Simulation summary

Calculations on orthorhombic RbNaLi2O2(100) (Pmn21) (5.2 Å thick film) with GGA-PBEsol yield an IP of 2.74 eV.
Experiment gives Si0.5Ge0.5 (alloy, amorphous) an optical gap of 1.45 eV (film, hydrogenated a-Si,Ge:H, about 50 at.% Ge, glow discharge, Tauc plot). Calculations on the (110) surface of zinc-blende SiGe (F-43m) (5.9 Å film, hydrogen-capped) with r2SCANh yield a calculated energy band gap of 2.27 eV.
Calculations on hexagonal CoCu(11-20) (P-6m2) (6.2 Å thick film) with GGA-PBE yield a γ_surf of 1.91 J/m2.
Calculations on a neutral Mg vacancy in MgO (P42/mnm) (32-atom cell) with revPBE yield a total spin moment per cell of 2 μ_B and a maximum local spin moment of 0.448 μ_B.